Relaxed structures from a DFT study of an extra Ar atom in amorphous Ti35Al15N50

They can include metastable forms, forms that only their symmetry keeps from distorting, and reference structures, such as a clean host or a free molecule. Many lattices were held, and may come from another functional. Learned potentials proposed many of the starting structures, and made any amorphous part.

A cell of the glass with one added Ar atom (18 Al, 1 Ar, 60 N and 42 Ti atoms), relaxed in r2SCAN:
121
Lattice="10.8072 0.0812 0.0306 0.0777 10.971 -0.2084 0.0383 -0.2111 11.323" pbc="T T T"
N 1.602 7.137 -0.07
N 9.212 7.595 -0.11
Ti 9.895 3.952 0.029
Ti 5.987 5.044 0.033
N 1.093 4.162 0.057
N 7.965 4.714 0.255
Al 3.392 7.749 0.268
N 0.821 1.045 0.55
N 5.163 6.993 0.659
Ti 9.34 1.303 0.8
N 7.261 1.868 0.828
Ti 5.185 2.339 0.84
N 3.267 9.519 0.97
Ti 9.246 9.413 1.139
N 3.162 2.84 1.356
Al 1.654 10.598 1.357
Ti 4.835 10.582 1.477
Al 2.144 4.429 1.553
N 0.389 9.208 1.622
Ti 9.056 6.507 1.705
N 5.62 4.224 1.815
N 9.69 2.924 1.907
Ti 7.65 3.599 1.904
Ti 6.215 8.22 1.913
Ti 1.233 7.489 2.249
N 2.795 6.053 2.326
N 9.011 0.159 2.379
N 8.187 8.172 2.371
N 4.992 1.327 2.515
Ti 4.727 5.876 2.513
Al 2.335 2.17 2.953
Ti 10.344 4.316 3.046
N 10.709 6.423 2.963
N 5.907 9.861 3.027
N 1.461 3.798 3.166
N 8.374 5.283 3.25
N 1.581 0.478 3.307
Ti 7.871 10.031 3.311
Ti 4.917 3.197 3.36
Ti 9.315 1.685 3.646
N 5.667 7.198 3.679
Ti 0.494 10.14 3.937
Ti 7.659 7.082 4.024
Al 2.483 5.043 4.079
N 1.407 8.237 4.104
Ti 5.186 0.531 4.248
N 4.311 4.819 4.404
N 3.569 2.122 4.457
Al 7 2.271 4.722
N 9.987 3.35 4.688
Al 0.334 6.858 4.821
Ti 5.622 8.895 4.854
N 7.765 8.985 4.949
N 4.004 10.098 4.936
N 9.707 0.201 5
Ti 8.312 4.444 5.026
Ti 2.638 0.586 5.234
Al 5.225 6.127 5.346
Ti 2.604 8.822 5.522
N 1.414 5.443 5.561
N 7.092 6.097 5.818
N 1.23 10.413 5.845
Ti 8.16 10.877 5.901
N 6.073 1.166 6.034
Al 0.187 4.048 6.001
Ti 4.457 2.735 6.198
N 10.089 7.59 6.236
N 3.949 6.992 6.41
Ti 10.698 1.119 6.722
Ti 8.09 8.034 6.67
N 9.416 4.838 6.841
Ti 4.788 -0.059 6.889
N 5.868 8.965 6.884
N 3.193 1.305 7
Al 2.703 5.649 7.011
N 8.91 1.594 7.302
N 0.666 2.81 7.285
Ti 10.728 9.273 7.285
N 2.284 8.738 7.443
Ti 6.988 2.018 7.627
N 3.669 4.065 7.555
Ti 7.562 5.354 7.582
N 8.617 9.73 7.659
Al 4.26 8.314 7.762
Ti 10.325 6.376 7.92
Ti 2.299 10.724 7.939
Al 2.382 2.681 8.026
N 0.225 0.12 8.447
Ti 9.571 3.32 8.405
N 8.402 6.919 8.387
Ti 6.671 9.941 8.374
N 1.544 5.95 8.476
N 4.343 10.384 8.55
N 7.622 3.662 8.632
Al 5.358 4.095 8.649
N 10.734 8.194 8.943
Ti 9.007 0.445 9.011
Ti 1.911 7.846 9.073
N 6.931 0.873 9.353
N 6.209 5.747 9.384
Ti 8.82 8.592 9.455
Ti 4.674 1.312 9.551
N 2.708 1.786 9.619
N 10.098 4.983 9.627
N 3.994 7.946 9.706
N 6.821 8.903 10.046
N 1.873 9.698 9.988
Al 5.721 7.388 10.148
N 9.533 2.192 10.197
Al 1.016 5.398 10.217
Ti 8.461 5.888 10.165
Al 0.492 0 10.299
Ti 7.483 2.572 10.341
N 5.447 3.141 10.337
Al 3.725 9.823 10.301
Ar 3.521 4.952 10.392
N 9.566 10.264 10.641
Ti 0.272 8.325 10.943
Ti 6.931 -0.123 11.116
N 4.858 0.26 11.223
Al 1.982 2.196 11.28

A cell of the glass after its guest was taken out (18 Al, 60 N and 42 Ti atoms), relaxed in r2SCAN:
120
Lattice="10.8072 0.0812 0.0306 0.0777 10.971 -0.2084 0.0383 -0.2111 11.323" pbc="T T T"
N 1.655 7.062 -0.097
N 9.221 7.591 -0.104
Ti 9.944 3.976 0.032
N 1.221 4.12 -0.036
Ti 5.941 5.043 0.022
Al 3.401 7.701 0.245
N 7.958 4.728 0.259
N 0.82 1.03 0.541
N 5.143 6.952 0.631
Ti 9.373 1.319 0.806
N 7.268 1.882 0.83
Ti 5.159 2.341 0.841
N 3.29 9.482 0.973
Ti 9.244 9.413 1.121
Al 1.655 10.564 1.339
N 3.178 2.789 1.354
Al 2.2 4.415 1.498
Ti 4.841 10.579 1.479
N 0.397 9.165 1.565
Ti 9.053 6.49 1.699
N 5.632 4.224 1.824
N 9.696 2.942 1.908
Ti 7.662 3.627 1.908
Ti 6.204 8.213 1.91
N 2.801 6.042 2.329
Ti 1.248 7.478 2.264
N 9.049 0.149 2.392
N 8.175 8.171 2.354
N 5.032 1.326 2.52
Ti 4.731 5.87 2.51
Al 2.323 2.154 2.94
Ti 10.366 4.328 3.049
N 10.706 6.431 2.975
N 5.923 9.858 3.022
N 1.473 3.797 3.113
N 8.37 5.284 3.249
N 1.574 0.461 3.296
Ti 7.888 10.023 3.312
Ti 4.918 3.194 3.363
Ti 9.31 1.701 3.647
N 5.666 7.195 3.676
Ti 7.662 7.086 4.022
Ti 0.483 10.16 3.972
Al 2.482 5.031 4.059
N 1.399 8.25 4.109
Ti 5.216 0.534 4.248
N 3.562 2.123 4.441
N 4.307 4.807 4.429
Al 6.999 2.308 4.749
N 10.001 3.353 4.69
Al 0.329 6.864 4.831
Ti 5.634 8.902 4.857
N 4.016 10.104 4.922
N 9.687 0.223 5.024
Ti 8.331 4.462 5.046
N 7.783 8.979 4.951
Ti 2.649 0.587 5.223
Al 5.224 6.139 5.337
N 1.415 5.438 5.539
Ti 2.616 8.824 5.519
N 7.091 6.109 5.82
N 1.234 10.435 5.838
Ti 8.124 10.879 5.911
Al 0.188 4.052 6.01
N 6.068 1.215 6.057
Ti 4.454 2.748 6.183
N 10.093 7.603 6.254
N 3.942 7.027 6.391
Ti 10.679 1.113 6.74
Ti 8.074 8.03 6.683
N 9.421 4.854 6.846
Ti 4.792 -0.048 6.88
N 5.888 8.974 6.885
N 3.194 1.321 6.984
Al 2.703 5.664 6.982
N 8.89 1.609 7.322
N 0.653 2.808 7.297
Ti 10.762 9.244 7.301
N 2.243 8.751 7.438
N 3.607 4.08 7.584
Ti 7.507 5.346 7.6
Ti 6.985 2.087 7.657
N 8.606 9.741 7.669
Al 4.265 8.345 7.755
Ti 2.316 10.759 7.934
Al 2.369 2.675 8.036
Ti 10.299 6.358 7.952
N 0.209 0.11 8.45
Ti 9.597 3.343 8.424
N 1.573 5.959 8.447
N 8.378 6.914 8.405
Ti 6.65 9.955 8.397
N 4.337 10.368 8.545
N 7.676 3.696 8.679
Al 5.169 4.177 8.702
Ti 8.975 0.471 9.036
N 10.729 8.193 8.965
Ti 1.939 7.823 9.053
N 6.913 0.911 9.363
N 6.134 5.745 9.356
Ti 8.81 8.595 9.467
Ti 4.689 1.299 9.56
N 2.687 1.685 9.582
N 10.152 4.997 9.644
N 3.982 7.942 9.686
N 6.797 8.895 10.038
N 1.847 9.65 10.039
Al 5.7 7.377 10.13
N 9.533 2.208 10.217
Al 1.145 5.343 10.159
Ti 8.482 5.87 10.167
Al 0.475 -0.034 10.296
Al 3.712 9.81 10.313
Ti 7.491 2.621 10.369
N 5.31 3.211 10.353
N 9.491 10.29 10.647
Ti 0.303 8.234 10.94
Ti 6.96 -0.104 11.119
N 4.859 0.254 11.23
Al 2.02 2.154 11.248

A cell of the glass after its guest was taken out (18 Al, 60 N and 42 Ti atoms), relaxed in r2SCAN:
120
Lattice="10.8072 0.0812 0.0306 0.0777 10.971 -0.2084 0.0383 -0.2111 11.323" pbc="T T T"
N 9.265 7.657 -0.091
Ti 9.923 3.997 -0.004
Ti 5.949 5.12 -0.044
N 1.103 4.175 0.05
N 7.999 4.787 0.266
N 0.825 1.072 0.449
N 5.2 7.008 0.679
Ti 9.462 1.367 0.753
N 7.286 1.987 0.845
Ti 5.139 2.401 0.925
N 3.254 9.857 0.964
Ti 9.331 9.424 1.124
N 3.149 2.807 1.367
Al 1.648 10.687 1.362
Al 2.176 4.429 1.513
N 0.444 9.207 1.529
Ti 4.847 10.645 1.488
Ti 9.057 6.53 1.72
N 5.66 4.251 1.845
N 9.693 2.953 1.911
Ti 7.671 3.706 1.883
Ti 6.216 8.2 1.971
Ti 1.342 7.493 2.195
N 8.894 0.191 2.259
N 2.801 6.035 2.283
N 8.206 8.207 2.379
Ti 4.736 5.877 2.483
N 5.015 1.377 2.58
N 10.758 6.436 2.864
Al 2.35 2.183 2.992
N 5.94 9.874 3.04
N 1.459 3.8 3.131
Ti 10.36 4.312 3.061
N 1.506 0.521 3.324
N 8.413 5.309 3.296
Ti 7.929 10.035 3.337
Ti 4.987 3.2 3.454
Ti 9.254 1.685 3.637
N 5.69 7.186 3.69
Al 2.459 5.062 4.024
N 1.442 8.212 4.042
Ti 0.498 10.109 3.954
Ti 7.711 7.119 4.068
Ti 5.198 0.526 4.297
N 4.271 4.826 4.318
N 3.556 2.104 4.504
N 9.958 3.322 4.676
Al 0.314 6.873 4.747
Ti 5.633 8.873 4.848
N 9.626 0.146 4.912
Al 6.976 2.282 4.865
N 7.728 8.996 4.982
N 4.016 10.081 4.968
Ti 8.278 4.464 5.069
Ti 2.594 0.539 5.223
Al 5.258 6.045 5.286
N 1.369 5.437 5.496
Ti 2.623 8.788 5.508
N 7.071 6.072 5.872
N 1.169 10.287 5.878
Ti 8.103 10.884 5.911
Al 0.149 4.046 5.977
N 6.054 1.08 6.114
N 10.031 7.613 6.145
Ti 4.396 2.614 6.262
N 4.005 6.787 6.379
Ti 10.637 1.097 6.684
Ti 7.95 8.05 6.717
N 9.396 4.861 6.835
Ti 4.81 10.835 6.77
Al 2.691 5.556 6.926
N 3.102 1.184 7.042
N 5.855 8.924 6.962
Ti 10.53 9.315 7.193
N 8.847 1.56 7.266
N 0.582 2.793 7.262
N 2.633 8.695 7.416
N 3.546 3.962 7.525
Ti 6.989 2.046 7.679
Ti 7.462 5.399 7.711
Al 4.38 8.001 7.717
N 8.561 9.764 7.686
Ti 10.31 6.399 7.84
Ti 2.247 10.55 7.894
Al 2.27 2.584 7.96
N 0.221 0.144 8.431
Ti 9.584 3.393 8.406
N 1.555 5.929 8.366
N 8.451 6.955 8.381
Ti 6.663 9.982 8.45
N 7.641 3.677 8.579
N 4.311 10.512 8.706
N 10.772 8.222 8.835
Ti 9.002 0.519 9.03
Ti 1.936 7.804 8.976
N 6.947 0.929 9.404
Al 3.95 3.966 9.467
Ti 8.868 8.638 9.456
Ti 4.848 1.302 9.626
N 10.142 4.993 9.581
N 6.517 5.959 9.604
N 4.109 7.841 9.646
N 2.915 2.312 9.667
N 1.87 9.643 9.889
Al 1.123 5.309 10.097
N 6.909 9.049 10.149
N 9.535 2.238 10.179
Ti 8.517 5.948 10.202
Al 0.472 -0.08 10.262
Al 5.859 7.541 10.278
Ti 7.471 2.689 10.365
N 5.442 3.204 10.367
Al 3.688 9.693 10.378
N 9.597 10.282 10.632
Ti 0.366 8.267 10.86
Al 3.579 6.517 10.987
N 1.718 6.85 11.074
Ti 7.013 0.004 11.187
N 5.017 0.346 11.304
Al 1.999 2.25 11.259

A cell of the glass after its guest was taken out (18 Al, 60 N and 42 Ti atoms), relaxed in r2SCAN:
120
Lattice="10.8072 0.0812 0.0306 0.0777 10.971 -0.2084 0.0383 -0.2111 11.323" pbc="T T T"
N 9.203 7.54 -0.086
Ti 9.884 3.962 0.042
Ti 5.72 4.951 0.014
Al 3.499 6.969 -0.001
N 7.932 4.7 0.274
N 3.804 5.18 0.424
N 0.782 0.949 0.532
N 5.38 7.139 0.667
Ti 9.328 1.308 0.819
N 7.284 1.814 0.902
Ti 5.386 2.297 0.869
Ti 9.214 9.438 1.135
N 3.194 9.637 1.052
Al 2.213 4.842 1.249
Al 1.584 10.588 1.435
N 0.385 9.123 1.476
Ti 4.617 10.704 1.502
Ti 9.093 6.503 1.731
N 9.748 2.94 1.895
N 5.713 4.146 1.9
Ti 6.218 8.358 1.928
Ti 7.706 3.625 1.953
Ti 4.701 5.888 2.344
N 4.229 1.607 2.369
Ti 1.299 7.568 2.375
N 8.168 8.207 2.36
N 9.168 0.136 2.456
N 2.757 6.315 2.517
N 1.788 3.777 2.765
Ti 10.495 4.324 2.98
N 10.752 6.423 2.982
N 5.91 10.092 2.964
Al 2.474 2.085 3.086
N 8.409 5.296 3.233
Ti 7.879 10.138 3.322
N 1.497 0.516 3.394
Ti 4.931 3.29 3.472
N 5.677 7.315 3.617
Ti 9.411 1.73 3.653
Al 2.521 5.058 3.961
Ti 7.664 7.133 4.017
Ti 0.444 10.219 4.108
N 1.299 8.324 4.189
Ti 5.071 0.666 4.255
N 4.351 4.949 4.289
N 10.136 3.39 4.628
N 3.542 2.24 4.665
Al 7.032 2.252 4.712
Ti 5.647 9.023 4.776
Al 0.34 6.829 4.85
N 7.789 9.034 4.938
N 3.985 10.152 4.905
Ti 8.377 4.454 4.99
N 9.7 0.302 5.126
Al 5.235 6.235 5.269
Ti 2.615 0.62 5.36
N 1.454 5.365 5.469
Ti 2.624 8.836 5.539
N 7.099 6.103 5.774
N 1.227 10.42 5.932
N 6.061 1.146 6.032
Al 0.223 4.028 6.037
Ti 8.149 10.873 5.959
N 10.082 7.548 6.267
Ti 4.481 2.654 6.375
N 3.945 6.977 6.408
Ti 8.035 8.005 6.663
Ti 4.853 10.852 6.71
Ti 10.693 1.08 6.839
N 9.41 4.789 6.834
N 5.881 8.959 6.838
Al 2.731 5.595 6.944
N 3.216 1.249 7.122
N 0.679 2.775 7.324
Ti 10.739 9.187 7.333
N 8.894 1.593 7.373
N 2.226 8.673 7.434
N 3.651 4.026 7.627
Ti 7.51 5.303 7.558
Ti 6.966 1.982 7.673
N 8.621 9.699 7.69
Al 4.285 8.28 7.769
Ti 10.24 6.321 7.953
Ti 2.322 10.662 8.01
Al 2.38 2.639 8.09
Ti 9.521 3.29 8.412
N 1.538 5.865 8.366
N 8.319 6.877 8.396
Ti 6.664 9.922 8.372
N 0.217 0.049 8.537
N 4.32 10.228 8.619
N 7.584 3.656 8.679
Al 5.255 4.086 8.741
Ti 1.924 7.727 9.006
N 10.72 8.11 8.996
Ti 8.982 0.433 9.078
N 6.927 0.837 9.396
N 6.13 5.691 9.427
Ti 8.809 8.528 9.473
Ti 4.711 1.188 9.607
N 2.711 1.646 9.635
N 10.093 4.962 9.634
N 3.978 7.772 9.708
Al 1.096 5.209 10.04
N 6.82 8.895 10.023
N 1.823 9.487 10.046
N 9.535 2.193 10.229
Ti 8.413 5.804 10.174
Al 5.776 7.377 10.154
Al 0.482 10.705 10.156
Ti 7.496 2.58 10.37
N 5.358 3.037 10.367
Al 3.661 9.617 10.426
N 9.426 10.262 10.664
Ti 7.077 10.788 10.933
Al 1.657 2.093 11.013
Ti 0.314 8.042 10.983
N 1.208 3.824 11.245
N 1.629 6.656 11.195
N 4.95 0.168 11.268

A cell of the glass after its guest was taken out (18 Al, 60 N and 42 Ti atoms), relaxed in r2SCAN:
120
Lattice="10.8072 0.0812 0.0306 0.0777 10.971 -0.2084 0.0383 -0.2111 11.323" pbc="T T T"
N 1.566 7.01 -0.106
N 9.199 7.591 -0.06
Ti 9.822 3.976 0.011
N 1.022 4.127 0.043
Ti 5.812 5.009 -0.036
Al 3.488 6.927 -0.027
N 7.903 4.696 0.25
N 0.835 1 0.497
N 5.321 7.06 0.73
Ti 9.318 1.327 0.797
N 7.295 1.851 0.894
Ti 5.406 2.297 0.9
N 3.194 9.675 1.035
Al 2.356 4.769 1.155
Ti 9.257 9.446 1.164
Al 1.613 10.64 1.423
Ti 4.655 10.682 1.521
N 0.403 9.191 1.593
N 5.583 4.187 1.836
Ti 9.149 6.559 1.768
N 9.724 2.949 1.879
Ti 6.26 8.348 1.942
Ti 7.674 3.632 1.952
Ti 1.381 7.563 2.227
N 2.928 6.219 2.287
N 9.11 0.19 2.407
N 4.271 1.575 2.404
N 8.235 8.223 2.424
Ti 4.852 5.947 2.503
N 1.902 3.74 2.704
Ti 10.482 4.327 2.944
N 0.057 6.328 2.86
N 5.947 10.08 2.998
Al 2.51 2.055 3.097
N 8.474 5.328 3.271
N 1.513 0.506 3.39
Ti 7.935 10.132 3.358
Ti 4.919 3.298 3.478
Ti 9.389 1.731 3.642
N 5.704 7.32 3.699
Al 2.563 5.045 3.89
Ti 0.461 10.118 3.987
Ti 7.691 7.136 4.059
N 1.444 8.241 4.104
Ti 5.066 0.664 4.278
N 4.37 4.949 4.343
N 10.144 3.38 4.59
N 3.534 2.203 4.697
Al 7.008 2.28 4.733
Al 0.398 6.821 4.782
Ti 5.661 9.014 4.798
N 3.993 10.141 4.922
N 9.663 0.187 5.02
Ti 8.371 4.468 5.028
N 7.754 9.018 4.977
Ti 2.58 0.566 5.351
N 1.484 5.343 5.418
Al 5.25 6.213 5.354
Ti 2.645 8.792 5.527
N 7.093 6.079 5.863
N 1.186 10.327 5.877
N 6.076 1.097 6.022
Al 0.226 4.024 5.982
Ti 8.142 10.83 5.956
N 10.109 7.54 6.193
Ti 4.425 2.618 6.399
N 3.96 6.897 6.483
Ti 8.071 7.975 6.669
Ti 4.848 10.84 6.739
Ti 10.655 1.025 6.76
N 9.439 4.804 6.822
N 5.837 8.948 6.877
Al 2.715 5.552 6.966
N 3.15 1.173 7.146
N 8.867 1.53 7.31
N 0.594 2.736 7.256
Ti 10.695 9.179 7.278
N 2.248 8.599 7.426
Ti 6.98 1.96 7.664
N 3.55 3.942 7.655
Ti 7.361 5.359 7.736
N 8.635 9.691 7.676
Al 4.279 8.208 7.802
Ti 10.263 6.277 7.932
Al 2.252 2.549 7.999
Ti 2.294 10.499 7.961
Ti 9.543 3.335 8.383
N 1.53 5.85 8.399
N 8.393 6.894 8.395
Ti 6.696 9.907 8.377
N 0.249 0.081 8.492
N 7.596 3.61 8.566
N 4.287 10.289 8.657
N 10.726 8.117 8.956
Ti 8.995 0.46 9.07
Ti 1.887 7.726 9.067
N 6.943 0.82 9.402
Ti 8.842 8.578 9.457
Ti 4.861 1.144 9.616
Al 3.898 3.784 9.582
N 10.081 4.968 9.608
N 6.413 5.847 9.572
N 2.841 2.176 9.729
N 4.029 7.796 9.736
N 1.862 9.574 9.965
Al 1.077 5.285 10.122
N 6.871 8.946 10.084
N 9.538 2.196 10.192
Ti 8.436 5.895 10.224
Al 0.44 -0.187 10.324
Ti 7.47 2.592 10.325
Al 5.818 7.446 10.254
N 5.443 3.022 10.362
Al 3.676 9.627 10.425
N 9.545 10.241 10.658
Al 1.603 2.222 11.033
N 3.627 4.885 11.03
Ti 0.29 8.218 10.963
Ti 7.075 10.803 10.955
N 4.984 0.178 11.296

A cell of the glass with one added Ar atom (18 Al, 1 Ar, 60 N and 42 Ti atoms), relaxed in r2SCAN:
121
Lattice="10.8072 0.0812 0.0306 0.0777 10.971 -0.2084 0.0383 -0.2111 11.323" pbc="T T T"
Ti 10.737 7.489 -0.06
Ti 5.764 4.939 -0.016
Ti 9.918 4.171 0.111
N 7.895 4.656 0.217
N 0.728 0.748 0.362
Ti 9.482 1.417 0.748
Al 2.17 4.794 0.799
N 5.459 7.025 0.826
N 7.384 1.827 0.871
Ti 5.456 2.225 0.904
N 3.22 9.746 0.97
N 0.299 8.907 1.121
Ti 9.223 9.609 1.09
Ti 8.452 6.347 1.32
N 10.416 6.024 1.432
Al 1.544 10.454 1.353
Ti 4.664 10.677 1.562
N 5.574 3.991 1.771
N 9.799 3.108 1.895
Ti 7.667 3.597 1.965
Ti 6.451 8.402 1.996
N 9.305 0.259 2.38
N 8.481 8.255 2.433
N 4.269 1.538 2.512
N 1.959 4.069 2.532
Ti 5.765 5.767 2.626
Ar 2.963 7.178 2.554
Ti 10.485 7.677 2.805
Al 2.401 2.176 2.941
Ti 10.694 4.517 2.903
N 6.185 10.126 2.938
N 7.635 5.407 3.04
N 1.492 0.543 3.255
Ti 4.894 3.235 3.441
Ti 8.235 10.191 3.463
Ti 9.531 1.938 3.622
N 5.872 7.445 3.792
N 9.949 6.157 4.134
Ti 7.972 7.161 4.078
Ti 0.408 10.312 4.115
Al 2.757 4.563 4.231
N 4.562 5.076 4.156
N 1.009 8.315 4.211
Ti 5.462 0.672 4.266
N 10.502 3.384 4.54
N 3.096 2.735 4.666
Al 7.082 2.627 4.841
Ti 5.847 9.085 4.785
N 4.077 10.197 4.831
N 9.596 0.362 5.054
Ti 8.802 4.81 5.136
N 7.899 9.054 5.06
Ti 2.731 0.749 5.161
Al 0.467 6.789 5.229
Al 5.459 6.23 5.309
Ti 2.495 8.999 5.425
N 1.762 5.38 5.543
N 7.301 6.107 5.854
N 1.345 10.529 5.875
Al 0.525 3.977 6.026
N 6.213 1.29 6.064
Ti 8.025 -0.02 6.208
Ti 4.486 2.685 6.3
N 10.217 7.678 6.541
Ti 4.837 -0.064 6.834
Ti 10.698 1.059 6.811
N 9.821 4.867 6.81
Ti 8.033 8.031 6.767
N 5.896 8.904 6.857
N 3.26 1.161 7.007
N 4.647 6.311 6.962
Al 2.952 5.487 7.117
N 2.662 8.51 7.295
N 8.893 1.669 7.367
N 0.689 2.715 7.369
Ti 10.525 9.266 7.555
Ti 7.032 2.17 7.722
Ti 6.646 5.44 7.707
N 3.559 3.835 7.787
Al 4.455 7.999 7.77
N 8.588 9.753 7.789
Ti 2.388 10.46 7.917
Al 2.366 2.416 7.993
Ti 10.262 6.331 7.971
N 1.58 5.988 8.26
N 8.283 6.856 8.344
Ti 9.626 3.35 8.385
Ti 6.641 9.963 8.365
N 0.277 0.045 8.549
N 7.697 3.896 8.598
N 4.472 10.377 8.559
Ti 9.028 0.542 9.099
Ti 1.938 7.808 9.143
N 10.757 8.272 9.338
N 7.004 0.903 9.389
Ti 4.929 1.1 9.626
N 6.197 5.853 9.587
Ti 8.735 8.518 9.578
N 2.966 1.926 9.693
Al 3.912 3.626 9.656
N 10.146 5.128 9.654
N 4.158 7.839 9.749
N 2.138 9.698 9.748
Al 1.198 5.092 9.798
Ti 8.214 5.61 9.889
N 6.807 9.026 10.023
Al 0.418 10.208 10.121
N 9.601 2.302 10.173
Ti 7.561 2.72 10.383
N 5.498 2.956 10.37
Al 5.925 7.484 10.388
Al 3.839 9.667 10.396
N 9.277 10.381 10.647
Al 1.483 1.888 10.734
N 1.18 3.648 10.966
N 1.785 6.477 11.01
Ti 7.089 -0.126 11.134
N 3.754 4.8 11.089
Al 3.654 6.638 11.104
N 8.68 7.295 11.107
N 5.039 0.151 11.329

A cell of the glass after its guest was taken out (18 Al, 60 N and 42 Ti atoms), relaxed in r2SCAN:
120
Lattice="10.8072 0.0812 0.0306 0.0777 10.971 -0.2084 0.0383 -0.2111 11.323" pbc="T T T"
Ti 10.725 7.488 -0.071
N 4.989 0.361 0.013
Ti 5.747 4.937 -0.026
Ti 9.916 4.167 0.111
N 7.892 4.661 0.22
N 0.731 0.74 0.364
Ti 9.482 1.411 0.749
Al 2.166 4.83 0.809
N 5.382 7.045 0.844
N 7.377 1.83 0.872
Ti 5.451 2.226 0.909
N 3.223 9.704 0.976
N 0.29 8.908 1.105
Ti 9.217 9.604 1.083
Ti 8.453 6.352 1.33
Al 1.55 10.432 1.347
N 10.402 6.02 1.429
Ti 4.649 10.672 1.57
N 5.572 3.998 1.768
N 9.791 3.106 1.897
Ti 7.661 3.607 1.967
Ti 6.437 8.409 2
N 9.298 0.257 2.374
N 8.485 8.254 2.431
N 4.265 1.547 2.517
N 1.947 4.093 2.538
Ti 5.742 5.791 2.607
Ti 10.521 7.671 2.793
Al 2.398 2.185 2.95
Ti 10.688 4.519 2.905
N 6.193 10.134 2.933
N 7.625 5.413 3.038
N 1.498 0.538 3.251
Ti 4.883 3.256 3.443
Ti 8.252 10.179 3.462
Ti 9.525 1.934 3.624
N 5.874 7.456 3.784
N 4.523 5.134 4.105
N 9.958 6.162 4.132
Ti 7.978 7.165 4.073
N 1.112 8.255 4.143
Ti 0.432 10.295 4.105
Al 2.744 4.589 4.226
Ti 5.47 0.683 4.26
N 10.498 3.382 4.539
N 3.096 2.751 4.668
Al 7.073 2.653 4.85
Ti 5.853 9.093 4.78
N 4.095 10.211 4.827
N 9.614 0.347 5.047
Ti 8.808 4.821 5.144
N 7.904 9.053 5.061
Ti 2.737 0.748 5.161
Al 0.498 6.785 5.214
Al 5.449 6.239 5.293
Ti 2.534 8.977 5.395
N 1.76 5.369 5.566
N 7.295 6.109 5.851
N 1.356 10.497 5.862
Al 0.524 3.968 6.027
N 6.217 1.296 6.059
Ti 8.032 -0.016 6.205
Ti 4.483 2.681 6.311
N 10.249 7.676 6.528
Ti 4.844 -0.062 6.836
Ti 10.703 1.046 6.808
N 9.824 4.863 6.817
Ti 8.017 8.03 6.763
N 5.9 8.897 6.858
N 3.253 1.152 7.008
N 4.651 6.298 6.958
Al 2.953 5.479 7.128
N 2.671 8.5 7.283
N 8.897 1.664 7.364
N 0.688 2.704 7.367
Ti 10.529 9.254 7.554
Ti 7.033 2.168 7.724
Ti 6.637 5.438 7.703
N 3.559 3.826 7.79
Al 4.459 7.988 7.769
N 8.59 9.751 7.785
Ti 2.393 10.444 7.902
Al 2.362 2.407 7.999
Ti 10.27 6.333 7.973
N 1.596 5.986 8.288
N 8.292 6.855 8.339
Ti 9.626 3.346 8.383
Ti 6.641 9.961 8.366
N 0.276 0.033 8.538
N 7.697 3.896 8.6
N 4.473 10.377 8.559
Ti 9.025 0.542 9.101
Ti 1.956 7.804 9.147
N 10.758 8.268 9.336
N 7.001 0.902 9.392
Ti 4.924 1.102 9.629
N 6.2 5.86 9.593
Ti 8.73 8.517 9.574
N 2.961 1.929 9.7
Al 3.901 3.629 9.663
N 10.152 5.135 9.663
N 2.139 9.7 9.742
Al 1.205 5.093 9.822
N 4.143 7.835 9.753
Ti 8.212 5.613 9.89
N 6.799 9.023 10.025
Al 0.419 10.205 10.117
N 9.6 2.301 10.174
Ti 7.558 2.723 10.384
N 5.491 2.956 10.372
Al 5.903 7.486 10.391
Al 3.839 9.666 10.395
N 9.273 10.381 10.643
Al 1.489 1.892 10.754
N 1.181 3.65 10.989
Ti 7.081 -0.126 11.135
N 3.75 4.817 11.083
N 1.783 6.471 11.068
N 8.667 7.299 11.109
Al 3.647 6.674 11.172
